- ZnMgHg<sub>2</sub>Cd<sub>6</sub>Se<sub>10</sub> (P1, No. 1): PET-OMat-S (machine-learned potential) energy of mixing from Cd3HgZnSe5 and Cd3HgMgSe5 in the Cm structure 0.040 meV/atom